Simulation summary

Within WC, Cs2HF [R-3m] (+2.4% uniaxial deformation along [0001]) is found to have a calculated direct band gap of 3.324 eV.